When an O vacancy with 2 H atoms added near the interface between amorphous Al2O3 and monolayer WSe2 (in the amorphous Al2O3, 1.7 Å away from interface 1) is calculated with HSE06+D3(BJ) (remark: one site in one model; includes a wider rearrangement of the stack; not checked against measurements), the E_b relative to 2 free H atoms (positive if bound), at fixed charge q = +1 is 5.32 eV. When an N vacancy with 2 H atoms added near the interface between Al2O3 and GaN(0001) (at a depth of 6.2 Å in GaN, measured from interface 2 between its N face (000-1) and Al2O3) is calculated with r2SCAN (remark: one site in one model; the passivant doesn't stay bonded at the defect; not checked against measurements), the E_b relative to 2 free H atoms (positive if bound), at fixed charge q = +3 is 5.20 eV and the binding energy vs. 2 free H atoms (bound if > 0), Fermi energy at the valence-band maximum of GaN is 4.89 eV.